a Si dangling bond (backed by three Si) near the interface of Si2N2O on Si(001), 1.0 Å into the Si from interface 2, total charge -1, reaction: Si-H → H in one of that atom's back bonds | HISS + transition-state theory with a kT/h prefactor (remark: one path at one site in one model; a carrier stays in the bands, so the reacting atoms have another charge; the same calculation in HSE06 missed its lab check) | log10 of the ZPE-corrected forward rate constant in s⁻¹ at 125 °C -9.7 | log10 of the ZPE-corrected forward rate constant in s⁻¹ at 400 °C -0.2 | log10 of the reverse-reaction rate per second with zero-point vibrational energy correction, 125 °C 9.1 | log10 of the reverse-reaction rate per second with zero-point vibrational energy correction, 400 °C 10.9
a free-standing (111) film of 5 cation layers cut from monoclinic (P21/c) HfO2, in-plane lattice relaxed, with areas as cut, bare | r2SCAN+rVV10 (remark: not checked against measurements) | vertical distance from cation layer 1 to cation layer 2, counted from the surface and averaged over the upper and lower faces 2.831 Å | vertical distance from cation layer 2 to cation layer 3, counted from the surface and averaged over the upper and lower faces 2.850 Å
N2H4 adsorbed on bare Ru(0001), coverage 0.99 per nm², intact | rev-vdW-DF2 | closest bonding distance of adsorbate N to surface Ru 2.19 Å
bare Mo(110), reaction MoO2Cl2 → MoO2Cl* + Cl* at a full inhibitor layer of butylamine (bound by BuNH2 → C4H10N* + ½ H2; 5.9 per nm²), 1.54 nm² cell, gas at 10 Pa | transition-state theory on optB88-vdW//r2SCAN+rVV10 (remark: not checked against measurements; from a constrained structure, not a true saddle; the adsorbed precursor is ionized, so this holds only at about one per cell; the inhibitors move aside, over an unknown barrier; the rate leaves out the wait in a deeper state, so may be far too fast; the top may be a constrained point on the way into the layer; with estimated vibrations) | E_a(from adsorbed state, 400 °C) in the Arrhenius rate law 2.32 eV | log10 k_fwd (k_fwd in s⁻¹, adsorbed reactant) at 400 °C -5.2
a-InGaZnO (In:Ga:Zn = 2:3:1), Ga atom (bonded to 4 O; 2.92 Å from the defect) at an O vacancy (charge 0; the missing O was bonded to 2 In and 1 Ga; nearest metals In at 2.2 Å, In at 2.3 Å, Ga at 2.9 Å, In at 3.0 Å and Zn at 3.4 Å) | LAK on r2SCAN geometries (remark: such values missed their lab check; a learned potential made the glass; it may ionize in a larger cell) | gallium-71 quadrupolar coupling C_Q -21.4 MHz
amorphous InGaZnO4, O atom (bonded to 2 In, 1 Ga and 1 Zn; 3.54 Å from the defect) at an O vacancy holding one H (charge -1; as H on metal; the missing O was bonded to 2 In and 1 Zn; nearest metals In at 2.0 Å, In at 2.1 Å, Zn at 2.4 Å, Ga at 2.8 Å and Ga at 2.9 Å) | LAK on r2SCAN geometries (remark: such values missed their lab check; a learned potential made the glass; metals trap two of the electrons, and in HSE06 such forms are almost never as stable as charge +1) | C_Q (e²qQ/h) of ¹⁷O -2.77 MHz
alpha-quartz silica in #154, vacancy–F defect pair (VSi–FO), C1-symmetric defect with net charge -1 | HSE06 at r2SCAN's lattice | F-Si bond distance at the defect site 1.567 Å | length of the defect's O-O bond 1.444 Å
H-covered Si(001)-2×1 with rebonded SB steps, reaction H* + H* → H2(g) (recombinative desorption) at two neighbouring rebonded atoms at a step's foot (Ge-H and Ge-H), 4.73 nm² cell | r2SCAN+rVV10 (remark: not checked against measurements) | energy of reaction to the separated products 1.69 eV | reaction energy to the adsorbed products, before desorption 1.64 eV | energy cost of desorbing the gaseous product from the surface 0.04 eV